DFT results

RPBE on rescaled r²SCAN geometries predicts that a free-standing (0001) nanofilm (thickness 0.8 nm) of MoP (No. 187) (5 atomic layers, both faces Mo-terminated, with 5.5 F atoms/nm² adsorbed in an ordered layer on the top face, 300 K, current along [11-20]) (remark: not checked against measurements) has a ballistic conductance divided by width (Gb/W) of 6.64 G₀/nm, a Sharvin conductance per unit cross section GSh/A of 0.643 ×10¹⁵ S/m², an area-normalized ballistic conductance relative to bulk of 1.07 and a conductivity ratio σ/σ_bulk assuming equal, constant relaxation times of 0.455.
PBEsol on rescaled r²SCAN geometries predicts that a free-standing (110) nanofilm (thickness 0.64 nm) of AlIr (No. 221) (3 atomic layers, 300 K, current along [1-10]) (remark: not checked against measurements) has a ballistic conductance divided by width (Gb/W) of 7.07 G₀/nm, a Sharvin conductance per unit cross section GSh/A of 0.864 ×10¹⁵ S/m², an area-normalized ballistic conductance relative to bulk of 2.69 and a conductivity ratio σ/σ_bulk assuming equal, constant relaxation times of 2.01.
PBEsol on rescaled r²SCAN geometries predicts that a free-standing 1.25 nm thick (001) film of TiSi (Pnma) (20 atomic layers, both faces Si/Ti-terminated and cut 1.13 Å above the next Si/Ti layer, 300 K, current along [100]) (remark: not checked against measurements) has a ballistic Landauer conductance per unit width at μ − EF = -0.2 eV of 4.25 G₀/nm, a ballistic Landauer conductance per unit width at μ − EF = -0.1 eV of 3.09 G₀/nm, a ballistic Landauer conductance per unit width at μ − EF = +0.1 eV of 3.55 G₀/nm and a ballistic Landauer conductance per unit width at μ − EF = +0.2 eV of 3.73 G₀/nm.
PBEsol + non-self-consistent spin-orbit coupling on rescaled r²SCAN geometries gives a free-standing (112) nanofilm (thickness 1.74 nm) of PTa (No. 109) (16 atomic layers, unlike faces with the top one Ta-terminated, 300 K, current along [11-1]) (remark: not checked against measurements; functionals differ widely on its moments) a ballistic Landauer conductance per unit width at μ − EF = -0.2 eV of 3.14 G₀/nm, a ballistic Landauer conductance per unit width at μ − EF = -0.1 eV of 3.56 G₀/nm, a ballistic Landauer conductance per unit width at μ − EF = +0.1 eV of 3.06 G₀/nm and a ballistic Landauer conductance per unit width at μ − EF = +0.2 eV of 3.30 G₀/nm.
PBEsol on rescaled r²SCAN geometries gives a free-standing (111) nanofilm (thickness 1.76 nm) of Rh (No. 225) (8 atomic layers, with 8 N atoms/nm² adsorbed in an ordered layer on the top face, 300 K, current along [10-1]) (remark: not checked against measurements; functionals differ widely on its moments) a ballistic conductance divided by width (Gb/W) of 35.1 G₀/nm, a Sharvin conductance per unit cross section GSh/A of 1.56 ×10¹⁵ S/m², an area-normalized ballistic conductance relative to bulk of 0.671 and a conductivity ratio σ/σ_bulk assuming equal, constant relaxation times of 0.439.
PBEsol + non-self-consistent spin-orbit coupling on rescaled r²SCAN geometries predicts that a free-standing (100) nanofilm (thickness 0.66 nm) of Ta (No. 229) (4 atomic layers, 300 K, current along [011]) (remark: not checked against measurements) has a ballistic conductance divided by width (Gb/W) of 7.33 G₀/nm, a Sharvin conductance per unit cross section GSh/A of 0.866 ×10¹⁵ S/m², an area-normalized ballistic conductance relative to bulk of 0.480 and a conductivity ratio σ/σ_bulk assuming equal, constant relaxation times of 0.240.
DFT (r2SCAN) gives a free-standing (100) nanofilm (thickness 0.64 nm) of Mo2N (No. 141) (3 atomic layers, 300 K, current along [010]) (remark: not checked against measurements) a ballistic conductance divided by width (Gb/W) of 5.79 G₀/nm, a Sharvin conductance per unit cross section GSh/A of 0.702 ×10¹⁵ S/m², an area-normalized ballistic conductance relative to bulk of 0.762 and a conductivity ratio σ/σ_bulk assuming equal, constant relaxation times of 0.790.
RPBE on rescaled r²SCAN geometries gives a free-standing (110) nanofilm (thickness 2.95 nm) of AlRu (No. 221) (14 atomic layers, with 7.9 N atoms/nm² adsorbed in an ordered layer on the top face, 300 K, current along [1-10]) (remark: not checked against measurements; functionals differ widely on its moments) a ballistic conductance divided by width (Gb/W) of 29.2 G₀/nm, a Sharvin conductance per unit cross section GSh/A of 0.756 ×10¹⁵ S/m², an area-normalized ballistic conductance relative to bulk of 0.569, a conductivity ratio σ/σ_bulk assuming equal, constant relaxation times of 0.410 and a fraction of the adsorbate-free film's ballistic conductance along the same lattice direction of 0.830.
RPBE on rescaled r²SCAN geometries predicts that a free-standing (0001) nanofilm (thickness 1.71 nm) of Ru (No. 194) (8 atomic layers, with 7.9 H atoms/nm² adsorbed in an ordered layer on the top face, 300 K, current along [11-20]) (remark: not checked against measurements) has a ballistic Landauer conductance per unit width at μ − EF = -0.2 eV of 29.3 G₀/nm, a ballistic Landauer conductance per unit width at μ − EF = -0.1 eV of 29.6 G₀/nm, a ballistic Landauer conductance per unit width at μ − EF = +0.1 eV of 30.7 G₀/nm and a ballistic Landauer conductance per unit width at μ − EF = +0.2 eV of 33.5 G₀/nm.
RPBE on rescaled r²SCAN geometries gives a free-standing 0.31 nm thick (111) film of NiSi2 (Fm-3m) (3 atomic layers, both faces Si-terminated and cut 0.78 Å above the next Ni layer, 300 K, current along [1-21]) (remark: not checked against measurements) a ballistic Landauer conductance per unit width at μ − EF = -0.2 eV of 3.02 G₀/nm, a ballistic Landauer conductance per unit width at μ − EF = -0.1 eV of 3.60 G₀/nm, a ballistic Landauer conductance per unit width at μ − EF = +0.1 eV of 4.32 G₀/nm and a ballistic Landauer conductance per unit width at μ − EF = +0.2 eV of 4.46 G₀/nm.
RPBE on rescaled r²SCAN geometries predicts that a free-standing (101) nanofilm (thickness 2.96 nm) of MoSi2 (No. 139) (30 atomic layers, both faces Si-terminated and cut 0.99 Å above the next Mo layer, 300 K, current along [010]) (remark: not checked against measurements) has a ballistic Landauer conductance per unit width at μ − EF = -0.2 eV of 11.9 G₀/nm, a ballistic Landauer conductance per unit width at μ − EF = -0.1 eV of 10.3 G₀/nm, a ballistic Landauer conductance per unit width at μ − EF = +0.1 eV of 8.66 G₀/nm and a ballistic Landauer conductance per unit width at μ − EF = +0.2 eV of 6.99 G₀/nm.
RPBE on rescaled r²SCAN geometries gives a free-standing 0.34 nm thick (110) film of PtAl (P213) (6 atomic layers, both faces Al-terminated and cut 0.65 Å above the next Al/Pt layer, 300 K, current along [001]) (remark: not checked against measurements) a ballistic conductance divided by width (Gb/W) of 4.65 G₀/nm, a Sharvin conductance per unit cross section GSh/A of 1.03 ×10¹⁵ S/m², an area-normalized ballistic conductance relative to bulk of 4.45 and a conductivity ratio σ/σ_bulk assuming equal, constant relaxation times of 5.61.
PBEsol on rescaled r²SCAN geometries predicts that a free-standing (10-10) nanofilm (thickness 1.27 nm) of NTa (No. 187) (10 atomic layers, unlike faces with the top one Ta-terminated, 300 K, current along [0001]) (remark: not checked against measurements; a slightly lower magnetic state may exist) has a ballistic Landauer conductance per unit width at μ − EF = -0.2 eV of 8.85 G₀/nm, a ballistic Landauer conductance per unit width at μ − EF = -0.1 eV of 7.98 G₀/nm, a ballistic Landauer conductance per unit width at μ − EF = +0.1 eV of 4.98 G₀/nm and a ballistic Landauer conductance per unit width at μ − EF = +0.2 eV of 4.40 G₀/nm.
RPBE on rescaled r²SCAN geometries gives a free-standing (001) nanofilm (thickness 1.18 nm) of AsNb (No. 109) (8 atomic layers, unlike faces with the top one Nb-terminated, with 8.3 H atoms/nm² adsorbed in an ordered layer on the top face, 300 K, current along the less conductive in-plane <100> axis) (remark: not checked against measurements; functionals differ widely on its moments) a ballistic Landauer conductance per unit width at μ − EF = -0.2 eV of 5.28 G₀/nm, a ballistic Landauer conductance per unit width at μ − EF = -0.1 eV of 4.63 G₀/nm, a ballistic Landauer conductance per unit width at μ − EF = +0.1 eV of 3.38 G₀/nm and a ballistic Landauer conductance per unit width at μ − EF = +0.2 eV of 1.81 G₀/nm.
DFT (r2SCAN) gives a free-standing (001) nanofilm (thickness 0.64 nm) of Al3Ti (No. 139) (D022 structure, 3 atomic layers, both faces Al-terminated, 300 K, current along [010]) (remark: not checked against measurements) a ballistic conductance divided by width (Gb/W) of 5.21 G₀/nm, a Sharvin conductance per unit cross section GSh/A of 0.629 ×10¹⁵ S/m², an area-normalized ballistic conductance relative to bulk of 1.14 and a conductivity ratio σ/σ_bulk assuming equal, constant relaxation times of 1.07.
PBEsol on rescaled r²SCAN geometries gives a free-standing (110) nanofilm (thickness 2.9 nm) of Mo (No. 229) (13 atomic layers, with 7.1 N atoms/nm² adsorbed in an ordered layer on the top face, 300 K, current along [1-1-1]) (remark: not checked against measurements) a ballistic conductance divided by width (Gb/W) of 38.1 G₀/nm, a Sharvin conductance per unit cross section GSh/A of 1.03 ×10¹⁵ S/m², an area-normalized ballistic conductance relative to bulk of 0.795, a conductivity ratio σ/σ_bulk assuming equal, constant relaxation times of 0.635 and a fraction of the adsorbate-free film's ballistic conductance along the same lattice direction of 0.775.
PBEsol on rescaled r²SCAN geometries predicts that a free-standing 3 nm thick (110) film of Ir (Fm-3m) (22 atomic layers, 300 K, current along [001]) (remark: not checked against measurements) has a ballistic Landauer conductance per unit width at μ − EF = -0.2 eV of 47.4 G₀/nm, a ballistic Landauer conductance per unit width at μ − EF = -0.1 eV of 49.8 G₀/nm, a ballistic Landauer conductance per unit width at μ − EF = +0.1 eV of 52.3 G₀/nm and a ballistic Landauer conductance per unit width at μ − EF = +0.2 eV of 53.1 G₀/nm.
DFT (r2SCAN) gives a free-standing (100) nanofilm (thickness 0.67 nm) of Mo3Si (No. 223) (5 atomic layers, both faces Mo/Si-terminated, 300 K, current along the more conductive in-plane <100> axis) (remark: not checked against measurements) a ballistic conductance divided by width (Gb/W) of 7.84 G₀/nm, a Sharvin conductance per unit cross section GSh/A of 0.903 ×10¹⁵ S/m², an area-normalized ballistic conductance relative to bulk of 1.09 and a conductivity ratio σ/σ_bulk assuming equal, constant relaxation times of 0.947.
PBEsol on rescaled r²SCAN geometries gives a free-standing (110) nanofilm (thickness 0.76 nm) of Cu (No. 225) (6 atomic layers, with 5.5 H atoms/nm² adsorbed in an ordered layer on the top face, 300 K, current along [1-10]) (remark: not checked against measurements) a ballistic conductance divided by width (Gb/W) of 7.05 G₀/nm, a Sharvin conductance per unit cross section GSh/A of 0.722 ×10¹⁵ S/m², an area-normalized ballistic conductance relative to bulk of 0.610, a conductivity ratio σ/σ_bulk assuming equal, constant relaxation times of 0.460 and a fraction of the adsorbate-free film's ballistic conductance along the same lattice direction of 0.537.
PBEsol + non-self-consistent spin-orbit coupling on rescaled r²SCAN geometries predicts that a free-standing 1.12 nm thick (112) film of TaAs (I41md) (10 atomic layers, unlike faces with the top one Ta-terminated, 300 K, current along [1-10]) (remark: not checked against measurements; functionals differ widely on its moments) has a ballistic conductance divided by width (Gb/W) of 3.40 G₀/nm, a Sharvin conductance per unit cross section GSh/A of 0.236 ×10¹⁵ S/m², an area-normalized ballistic conductance relative to bulk of 6.59 and a conductivity ratio σ/σ_bulk assuming equal, constant relaxation times of 2.78.
PBEsol on rescaled r²SCAN geometries predicts that a free-standing (110) nanofilm (thickness 1.17 nm) of Nb (No. 229) (5 atomic layers, 300 K, current along [001]) (remark: not checked against measurements) has a ballistic conductance divided by width (Gb/W) of 24.9 G₀/nm, a Sharvin conductance per unit cross section GSh/A of 1.66 ×10¹⁵ S/m², an area-normalized ballistic conductance relative to bulk of 0.843 and a conductivity ratio σ/σ_bulk assuming equal, constant relaxation times of 0.788.
DFT (r2SCAN) gives a free-standing 0.84 nm thick (0001) film of VSi2 (P6222) (4 atomic layers, 300 K, current along [11-20]) (remark: not checked against measurements; magnetic here, unlike the bulk, perhaps spuriously) a ballistic Landauer conductance per unit width at μ − EF = -0.2 eV of 2.79 G₀/nm, a ballistic Landauer conductance per unit width at μ − EF = -0.1 eV of 2.52 G₀/nm, a ballistic Landauer conductance per unit width at μ − EF = +0.1 eV of 3.77 G₀/nm and a ballistic Landauer conductance per unit width at μ − EF = +0.2 eV of 4.79 G₀/nm.
DFT (r2SCAN) gives a free-standing (110) nanofilm (thickness 1.84 nm) of Al2Cu (No. 140) (17 atomic layers, both faces Al-terminated and cut 1.35 Å above the next Al layer, with 4.9 F atoms/nm² adsorbed in an ordered layer on the top face, 300 K, current along [1-1-1]) (remark: not checked against measurements) a ballistic Landauer conductance per unit width at μ − EF = -0.2 eV of 15.2 G₀/nm, a ballistic Landauer conductance per unit width at μ − EF = -0.1 eV of 14.4 G₀/nm, a ballistic Landauer conductance per unit width at μ − EF = +0.1 eV of 14.4 G₀/nm and a ballistic Landauer conductance per unit width at μ − EF = +0.2 eV of 14.7 G₀/nm.
DFT (r2SCAN) predicts that a free-standing (110) nanofilm (thickness 0.61 nm) of AlNi (No. 221) (3 atomic layers, with 8.6 Cl atoms/nm² adsorbed in an ordered layer on the top face, 300 K, current along [1-10]) (remark: not checked against measurements; the adsorbed atoms are so close that they probably repel and overlap) has a ballistic conductance divided by width (Gb/W) of 4.73 G₀/nm, a Sharvin conductance per unit cross section GSh/A of 0.604 ×10¹⁵ S/m², an area-normalized ballistic conductance relative to bulk of 0.588, a conductivity ratio σ/σ_bulk assuming equal, constant relaxation times of 0.356 and a fraction of the adsorbate-free film's ballistic conductance along the same lattice direction of 0.709.